Simulation summary

Q: What does PBEsol + spin-orbit coupling give for LaPdHg (P6̄2m, no. 189)?
A: The electron-phonon coupling parameter λep is 0.46, the relative contribution of the three lowest phonon branches to λ is 19 %, the Tc is 0.43 K, the Tc^aniso is 0.45 K, the Tc (McMillan) is 0.49 K and the Allen–Dynes Tc is 0.50 K.

Q: What does DFT-r2SCAN give for Sc₅Ge₃ (P6₃/mcm, no. 193)?
A: The electron-phonon coupling parameter λep is 0.22, the relative contribution of the three lowest phonon branches to λ is 13 %, the Tc is 0.00 K, the Tc^aniso is 0.00 K, the phonon-enhanced Sommerfeld coefficient is 13 mJ/(K² mol of formula units) and the sum of the spin-up and spin-down DOS at the Fermi energy is 0.58 per eV per atom.

Q: What does PBEsol + spin-orbit coupling give for Y₃Ir₂In₃ (P6̄2m, no. 189)?
A: The electron-phonon coupling parameter λep is 0.57, the relative contribution of the three lowest phonon branches to λ is 33 %, the Tc is 1.2 K, the Tc^aniso is 1.4 K, the Tc (McMillan) is 1.4 K and the Allen–Dynes Tc is 1.4 K.

Task: estimate the DFT-r2SCAN result for DyZn12 (I4/mmm).
Answer: electron-phonon coupling parameter λep 0.28, relative contribution of the three lowest phonon branches to λ 20 %, superconducting Tc without 4f moments 0.00 K, superconducting transition temperature from an anisotropic calculation without 4f moments 0.00 K, phonon-enhanced Sommerfeld coefficient 6.7 mJ/(K² mol of formula units) and sum of the spin-up and spin-down DOS at the Fermi energy 0.17 per eV per atom

Task: estimate the PBEsol + spin-orbit coupling result for ScHfB4 (P6/mmm).
Answer: electron-phonon coupling parameter λep 0.24, relative contribution of the three lowest phonon branches to λ 18 %, Tc 0.00 K, Tc^aniso 0.00 K, phonon-enhanced Sommerfeld coefficient 4.0 mJ/(K² mol of formula units) and sum of the spin-up and spin-down DOS at the Fermi energy 0.22 per eV per atom

Task: estimate the PBEsol + spin-orbit coupling result for Hf₂GaC (P6₃/mmc, no. 194).
Answer: electron-phonon coupling parameter λep 0.25, relative contribution of the three lowest phonon branches to λ 33 %, Tc 0.00 K, Tc^aniso 0.00 K, phonon-enhanced Sommerfeld coefficient 3.2 mJ/(K² mol of formula units) and sum of the spin-up and spin-down DOS at the Fermi energy 0.27 per eV per atom

Q: What does DFT-r2SCAN give for BaTl₂ (P6₃/mmc, no. 194)?
A: The electron-phonon coupling parameter λep is 0.10, the relative contribution of the three lowest phonon branches to λ is 15 %, the Tc is 0.00 K, the Tc^aniso is 0.00 K, the phonon-enhanced Sommerfeld coefficient is 0.77 mJ/(K² mol of formula units) and the sum of the spin-up and spin-down DOS at the Fermi energy is 0.10 per eV per atom.

Q: What does PBEsol + spin-orbit coupling give for HfTi3N4 (Pm-3m)?
A: The electron-phonon coupling parameter λep is 0.75, the relative contribution of the three lowest phonon branches to λ is 19 %, the Tc is 10 K, the Tc^aniso is 11 K, the Tc (McMillan) is 11 K and the Allen–Dynes Tc is 12 K.

Task: estimate the DFT-r2SCAN result for In₂Ti₅N₃ (R3̄m, no. 166).
Answer: electron-phonon coupling parameter λep 0.53, relative contribution of the three lowest phonon branches to λ 7 %, Tc 3.1 K, Tc^aniso 4.8 K, Tc (McMillan) 3.5 K and Allen–Dynes Tc 3.6 K

Q: What does DFT-r2SCAN give for Sm₃Rh₂ (R3̄, no. 148)?
A: The electron-phonon coupling parameter λep is 0.53, the relative contribution of the three lowest phonon branches to λ is 18 %, the superconducting Tc without 4f moments is 0.80 K, the superconducting transition temperature from an anisotropic calculation without 4f moments is 0.84 K, the Tc (McMillan, no 4f moments) is 0.91 K and the Tc (Allen-Dynes, no 4f moments) is 0.93 K.

Q: What does DFT-r2SCAN give for CaGe (Cmcm, no. 63)?
A: The electron-phonon coupling parameter λep is 0.27, the relative contribution of the three lowest phonon branches to λ is 33 %, the Tc is 0.00 K, the Tc^aniso is 0.00 K, the phonon-enhanced Sommerfeld coefficient is 1.9 mJ/(K² mol of formula units) and the sum of the spin-up and spin-down DOS at the Fermi energy is 0.32 per eV per atom.

Q: What does DFT-r2SCAN give for ThSi (Pnma)?
A: The electron-phonon coupling parameter λep is 0.48, the relative contribution of the three lowest phonon branches to λ is 26 %, the Tc is 0.78 K, the Tc^aniso is 1.3 K, the Tc (McMillan) is 0.99 K and the Allen–Dynes Tc is 1.0 K.

Q: What does DFT-r2SCAN give for Ti5Ru4Rh (P4/mmm)?
A: The electron-phonon coupling parameter λep is 0.33, the relative contribution of the three lowest phonon branches to λ is 42 %, the Tc is 0.00 K, the Tc^aniso is 0.17 K, the phonon-enhanced Sommerfeld coefficient is 13 mJ/(K² mol of formula units) and the sum of the spin-up and spin-down DOS at the Fermi energy is 0.40 per eV per atom.

Q: What does DFT-r2SCAN give for WN (Pm-3m)?
A: The electron-phonon coupling parameter λep is 0.56, the relative contribution of the three lowest phonon branches to λ is 31 %, the Tc is 2.4 K, the Tc^aniso is 3.1 K, the Tc (McMillan) is 2.8 K and the Allen–Dynes Tc is 2.8 K.

Q: What does DFT-r2SCAN give for HoNi₂Si₂ (I4/mmm, no. 139)?
A: The electron-phonon coupling parameter λep is 0.43, the relative contribution of the three lowest phonon branches to λ is 24 %, the superconducting Tc without 4f moments is 0.65 K, the superconducting transition temperature from an anisotropic calculation without 4f moments is 0.88 K, the Tc (McMillan, no 4f moments) is 0.77 K and the Tc (Allen-Dynes, no 4f moments) is 0.78 K.

Q: What does DFT-PBEsol give for NiAs-type MnSb (P6₃/mmc, no. 194)?
A: The minority-spin electron-phonon coupling constant λ is 0.36 and the electron–phonon transport coupling constant λtr for minority-spin carriers is 0.36.